At the HSE06 + SOC level, p-type transport in Ba4ZrTi3O12 in #166 shows a Seebeck coefficient at 600 K and a carrier concentration of 1e+18 cm⁻³ of 736 μV K⁻¹, a Seebeck coefficient at 600 K and a carrier concentration of 1e+19 cm⁻³ of 538 μV K⁻¹, a Seebeck coefficient at 600 K and a carrier concentration of 1e+20 cm⁻³ of 342 μV K⁻¹ and a Seebeck coefficient at 600 K and a carrier concentration of 1e+21 cm⁻³ of 164 μV K⁻¹. According to r²SCAN + SOC, p-type transport in Li2TaO3 in #12 (remark: The undoped crystal's own electrons and holes change the coefficient by 10 μV/K or more up to 10¹⁸ per cm³ at 600 K and up to 10¹⁹ at 900 K, and the second set's often at heavier doping and lower temperature too. Those values hang on the gap, and on giving electrons and holes the same relaxation time. r2SCAN usually makes a gap too narrow. HSE06 gives these bands a gap of 1.46 eV) has a Seebeck coefficient at 600 K and a carrier concentration of 1e+18 cm⁻³ of 458 μV K⁻¹, a Seebeck coefficient at 600 K and a carrier concentration of 1e+19 cm⁻³ of 500 μV K⁻¹, a Seebeck coefficient at 600 K and a carrier concentration of 1e+20 cm⁻³ of 309 μV K⁻¹ and a Seebeck coefficient at 600 K and a carrier concentration of 1e+21 cm⁻³ of 138 μV K⁻¹. At the HSE06 + SOC level, conduction-band electrons in AuSbO3 in #12 shows a Seebeck coefficient at 600 K and a carrier concentration of 1e+18 cm⁻³ of -367 μV K⁻¹, a Seebeck coefficient at 600 K and a carrier concentration of 1e+19 cm⁻³ of -282 μV K⁻¹ and a Seebeck coefficient at 600 K and a carrier concentration of 1e+20 cm⁻³ of -115 μV K⁻¹. According to HSE06 + SOC, conduction-band electrons in Rb2Hg2PdCl8 in #12 has a Seebeck coefficient at 600 K and a carrier concentration of 1e+18 cm⁻³ of -724 μV K⁻¹, a Seebeck coefficient at 600 K and a carrier concentration of 1e+19 cm⁻³ of -526 μV K⁻¹, a Seebeck coefficient at 600 K and a carrier concentration of 1e+20 cm⁻³ of -326 μV K⁻¹ and a Seebeck coefficient at 600 K and a carrier concentration of 1e+21 cm⁻³ of -119 μV K⁻¹.